Formula	Space group	System	Functional	Remark	Result
Si(100)-(2×1), with one Cl on each dimer atom	-	etch step Cl(g) → Cl (on its neighbour Si), with the surface's Si-Si parted (the first reaction of Cl• near the C-Si back bond of (*Si)2CCl2; once the site has reacted with 1 Cl2; C in place of the reacting Si atom), 1.18 nm² cell	rev-vdW-DF2//r²SCAN+rVV10	not checked against measurements; includes the strain of a crowded layer; without the halogen atom's spin-orbit coupling	adsorption energy before reaction (negative if bound) -0.47 eV
hafnon (HfSiO4)	-	Co-for-Hf substitution, charge -1, spin 2, about C2v symmetry, nucleus: Hf with 8 O at 2.10 to 2.28 Å, 3.49 Å from the atom with the most spin, mean of 2 alike	HSE06	-	net spin on the atom (in its Voronoi cell) 0.002 electrons; net d spin on the atom (in its PAW sphere) 0.002 electrons
alpha-quartz SiO2	-	vacancy–S complex (Va_Si–S_O), charge -1, spin 1/2, about C1 symmetry, nucleus: Si with 4 O at 1.58 to 1.65 Å, 3.23 Å from the atom with the most spin	PBEsol on HSE06 geometries	this charge is never the stable one	net spin on the atom (in its Voronoi cell) 0.014 electrons
elementary step Si2Cl6* → 2 SiCl3* on a Mo3Si(110) slab with Si termination and 3.0 PF3/nm² precoverage	-	1.35 nm² cell	harmonic transition-state theory on rev-vdW-DF2	this method missed its lab check on clean surfaces' barriers; the layer rearranges into a higher form than its reference, and a lower one may exist; any barrier to entering the layer is left out; only an estimate, as no saddle converged; may be too fast, as any rise to the separated fragments isn't counted	log10 of the reaction probability per collision from the gas (300 °C, if the layer doesn't block it) -5.2
OH-terminated α-Al2O3(0001) with a bridging-OH coverage of 15.3 per nm²	-	reaction O-H* + O-SiH2(NEt2)* → (O)2SiH2* + HNEt2 (later ligand exchange; following O-H* + SiH2(NEt2)2 → O-SiH2(NEt2)* + HNEt2; the grafted Si is bonded to one O of the surface), 1.37 nm² cell	r²SCAN+rVV10	not checked against measurements	reaction energy (to the separated products, at the best site found) 0.46 eV
the reaction MoI4(g) + 4 SiH4(g) → MoSi2(s) + 2 SiI2(g) + 8 H2(g)	-	-	ωB97M-V with measured sublimation enthalpies and rev-vdW-DF2's formation energy of the solid	this method missed its lab check	reaction enthalpy at 298 K -1.77 eV
amorphous Na2Si2O5	-	reaction Si-O + HF → Si-F + H-O of one molecule with one Si-O bond, at one 1.64 Å bond picked as typical, with the attacked Si bonded to 4 O, and the leaving O to 2 Si at an angle of 130° to the bond	r²SCAN+rVV10	barely checked against measurements; a learned potential made the glass; other bonds change too; probably about 0.2 eV too low, to judge by coupled cluster on molecules; the search is unsure in glasses with a metal; the highest of 2 saddles; includes the molecule's move from another atom, where it may react more easily	activation barrier (from the molecule's lowest state beside the bond) 1.83 eV
1T-HfS2	P-3m1	Ag on Hf's site, with the pure elements as reservoirs	rev-vdW-DF2 with HSE06 band edges	not checked against measurements	formation energy with Fermi level in mid gap 6.23 eV; most stable charge with Fermi level in mid gap -1 e
silicon ingress at the (111) face of iridium	-	1.7 Si atoms/nm², from its most stable site on the surface to that 2.15 to 4.3 Å deep	RPBE + harmonic transition-state theory on rescaled rev-vdW-DF2 geometries and vibrations	not checked against measurements; the saddle leads to a state with a displaced host atom	log10 of the rate constant in s⁻¹ (200 °C) -34.1; log10 of the rate constant in s⁻¹ (300 °C) -26.0; log10 of the rate constant in s⁻¹ (400 °C) -20.3
HfZrO4	Pc	Rh on Hf's site, polar orthorhombic phase, Hf and Zr in alternate (001) planes, charge +1, spin 1, about C1 symmetry, nucleus: Zr with 7 O at 2.03 to 2.33 Å, 3.4 Å from the atom with the most spin	HSE06	hardly checked against measurements for such a metal; the isotropic part lacks core polarization	axial ⁹¹Zr hyperfine coupling b (A∥ = a + 2b) -0.66 MHz
amorphous indium gallium oxide with an atomic In:Ga ratio of 1:5	-	H atom (neighbours Ga at 1.58 Å (which has 3 O), Ga at 2.19 Å (5 O); nearest O at 2.62 and 2.66 Å) at an O vacancy holding one H (charge -1; as H on metal; the missing O was bonded to 3 Ga; nearest metals Ga at 2.0 Å, Ga at 2.2 Å, Ga at 2.2 Å, Ga at 3.4 Å and In at 3.5 Å)	LAK on r²SCAN geometries	such values missed their lab check, which had only other elements; a learned potential made the glass; it may ionize in a larger cell; metals trap two of the electrons, and in HSE06 such forms are almost never as stable as charge +1	quadrupole coupling C_Q of ²H 0.085 MHz; field-gradient asymmetry η 0.08
a free-standing (111) film of 6 cation layers cut from polar orthorhombic (Pca21) ZrO2	-	polar axis c, with 1 × (OH⁻ added on the positive face and H⁺ added on the negative face), doped with 1 Ge for Zr per 46 Å² cell, dopants in the outermost cation layer at the polarization's negative face	one-shot HSE06 on r²SCAN+rVV10 orbitals and geometries	not checked against measurements; includes a lasting rearrangement of the host; sensitive to the arrangement of H; the k-mesh can miss a band edge	ionisation energy (polarization's positive face) 7.29 eV; ionisation energy (polarization's negative face) 7.06 eV; electron affinity (polarization's positive face) 2.20 eV; electron affinity (polarization's negative face) 1.97 eV; calculated band gap (counting any surface states) 5.09 eV
acetic acid adsorbed on GaN(10-10), with one OH on each top Ga and one H on each top N	-	coverage 1.01 per nm², intact	RPBE-D3//r²SCAN+rVV10	not checked against measurements	adsorption energy (negative if bound) -0.80 eV
the reaction HCOOH* + Br* → HCOO* + HBr* on Mo(321) precovered with 6.3 Br per nm²	-	1.11 nm² cell	r²SCAN+rVV10//rev-vdW-DF2	not checked against measurements	reaction energy (each species adsorbed separately) 1.25 eV
V_O–N complex near the a-Al2O3/β-Ga2O3(-201) interface	-	0.7 Å into the amorphous Al2O3 from interface 2	r²SCAN	one site in one model; a metastable level in HSE06; the glass itself may hold the carrier; the same calculation in HSE06 missed its lab check	transition level above valence band of β-Ga2O3 (+2/+1) 0.74 eV
NbSi2	P6222	V on Nb's site	RPBE on r²SCAN geometries	not checked against measurements	solution energy (against bulk V and bulk Nb) 0.46 eV